According to r²SCAN+U, AlWO4 [C2/m] has an electronic part of the relative permittivity (εel) of 5.32, an ionic dielectric constant ε_ion of 14.8, a refractive index n of 2.31, an optical anisotropy Δn of 0.697, a sub-bandgap reflectance of 0.156 and an electronic polarizability volume of 8.38 Å³ per formula unit.

At the r²SCAN + SOC level, hole-type charge carriers in AlAsBiO6 [#163] (remark: The undoped crystal's own electrons and holes change the coefficient by 10 μV/K or more up to 10²¹ per cm³ at 300 K, up to 10²¹ at 600 K and up to 10²¹ at 900 K, and the second set's often at heavier doping and lower temperature too. Those values hang on the overlap, and on giving electrons and holes the same relaxation time. r2SCAN can close a real gap. HSE06 gives these bands no gap) shows a 600 K Seebeck coefficient when doped to 1e+18 carriers per cubic centimeter of 6 μV K⁻¹, a 600 K Seebeck coefficient when doped to 1e+19 carriers per cubic centimeter of 7 μV K⁻¹, a 600 K Seebeck coefficient when doped to 1e+20 carriers per cubic centimeter of 8 μV K⁻¹ and a 600 K Seebeck coefficient when doped to 1e+21 carriers per cubic centimeter of 20 μV K⁻¹.